Computed values

monoclinic lithium zirconate (C2/c, no. 15), (001) biaxial strain, ε = -1% by MACE-MPA-0 (machine-learned potential) -> average volume per atom 10 Å³ per atom
C4 Hf1 Ta2 W1 (R3m, no. 160) by LAK (remark: doubtful: it includes the strain energy of another functional's geometry) -> E_form -0.6 eV/atom